First-principles data

rev-vdW-DF2 run on reaction RuO(dmbd)* → Ru(dmbd)* + O* on Ru(0001), dmbd: 2,3-dimethylbutadiene (remark: this method missed its lab check) finished: activation barrier from the adsorbed reactant = 0.10 eV
rev-vdW-DF2 run on coherently strained Ni on Pt(110) (remark: the same calculation in r2SCAN+rVV10 missed its lab check on wetting) finished: energy per atom to add monolayer 1 from the unstrained bulk metal (negative if it wets) = -0.16 eV, energy per atom to add monolayer 2 from the unstrained bulk metal = 0.59 eV, change in surface energy from the first monolayer, against the bulk metal = -0.23 J/m², energy per atom to bury the first monolayer under the substrate's top layer = 0.22 eV
scalar-relativistic r²SCAN run on isolated neutral Fe–Fe diatomic system, lowest state identified, spin-unrestricted SCF finished: expectation value of S² (2 Å apart) = 20.2
transition-state theory on optB88-vdW//r²SCAN+rVV10 run on OH-terminated amorphous Al₂O₃ (7.2 OH nm⁻²), inhibitor layer of imidazole (bound by imidazole → imidazole*), lateral cell area 1.11 nm², 0.9 molecules per square nanometre (remark: r2SCAN+rVV10 missed its lab check on layers' densities and losses; one patch of a glass that a learned potential made; the slab has a lower form) finished: log10 of the rate constant of molecular desorption in s⁻¹ (150 °C) = 0.0, log10 of the rate constant of molecular desorption in s⁻¹ (250 °C) = 3.3, log10 of the rate constant of molecular desorption in s⁻¹ (350 °C) = 5.6, log10 of the rate constant of molecular desorption in s⁻¹ (450 °C) = 7.1
ωB97M-V//ωB97X-D3(BJ) run on gas-phase dissociation SiH2Ph⁺ → SiHPh⁺ + H (remark: not checked against measurements) finished: dissociation energy at 0 K = 3.91 eV
PBE0-D3(BJ) on r²SCAN+rVV10 geometries run on Si-rich a-SiN:H with 13 at.% H (Si₅₂N₅₆H₁₆ model), reaction Si-N + H2O → Si-OH + H-N of one molecule with one Si-N bond, for one typical Si–N bond of length 1.75 Å, Si bound to 1 H and 3 N, departing N bound to 3 Si, Si–N–Si angles of 108° and 125° to this bond (remark: the same calculation in r2SCAN+rVV10 missed its lab check on reaction energies; the glass is a bond-switching model; the attacked bond doesn't fully break) finished: reaction energy (from the free gas and the empty glass, negative if favourable) = 0.97 eV
r²SCAN ΔSCF on r²SCAN+rVV10 geometries run on clean CoSi₂(111) surface with Si–Co–Si trilayer termination, I atom (bonded to Co and Si of the surface) of reacted HI (split into I (on Co and Si) and H (on Co)), areal coverage of 0.91 per square nanometer (remark: not checked against measurements; other products may be lower) finished: core-level I 3d5/2 binding-energy shift (relative to I bonded to H in gaseous HI, after adding the adsorbate-free surface's work function) = -2.97 eV, initial-state part of the I 3d5/2 shift (relative to I bonded to H in gaseous HI, after adding the adsorbate-free surface's work function) = 0.82 eV, final-state (screening) part of the I 3d5/2 shift (relative to I bonded to H in gaseous HI, after adding the adsorbate-free surface's work function) = -3.79 eV
rev-vdW-DF2//r²SCAN+rVV10 run on amorphous Si3N4 with 4.3 NH2 and 4.3 NH per nm², reaction N-H* + HfCl4 → N-HfCl3* + HCl at a full inhibitor layer of methanesulfonic acid (bound by MeSO3H + NH2* → CH3SO3* + NH3; 3.4 per nm²), less one molecule per cell,, 1.16 nm² cell (remark: not checked against measurements; its edge-sharing tetrahedra may be unusually reactive; one patch of a glass that a learned potential made; the slab has a lower form) finished: reaction energy (from the separated reactants to the adsorbed products) = -0.27 eV, reaction energy (from the separated reactants to the separated products) = 0.13 eV
r²SCAN+rVV10 run on hydrogenated amorphous silicon nitride (SiN:H) with 20% H (modelled as Si44N62H26), one Ne atom, at one cell's bottleneck, in a ring of 9 Si and 9 N atoms, centred 1.43 Å from the nearest atom of the undisturbed glass, closest contact Ne to H 1.96 Å, at the transition state (remark: the glass is a bond-switching model) finished: Bader charge of Ne = -0.05 e, largest displacement of an atom of the glass = 0.72 Å, strain energy of the glass = 0.25 eV
rev-vdW-DF2 run on CH₂NH₂(ads) on NbSi₂(101̄2) with Si termination finished: shortest bond from adsorbate C to surface Si = 1.92 Å, shortest bond from adsorbate N to surface Nb = 2.36 Å, C-H bond length within the adsorbate = 1.10 Å, C-N bond length within the adsorbate = 1.49 Å, N-H bond length within the adsorbate = 1.03 Å
optB88-vdW//rev-vdW-DF2 run on reaction BC* → B* + C* on Al/Ir-terminated IrAl(110) (remark: the same calculation in rev-vdW-DF2 missed its lab check) finished: activation barrier from the adsorbed reactant = 1.35 eV
HSE06 on r²SCAN geometries run on amorphous Ga₂O₃ (a-Ga₂O₃), Ga atom (bonded to 6 O at 1.93 to 2.22 Å), defect-free, melt-quenched sample 3 (remark: such values missed their lab check; a learned potential made the glass) finished: quadrupole coupling C_Q of ⁷¹Ga = -16.8 MHz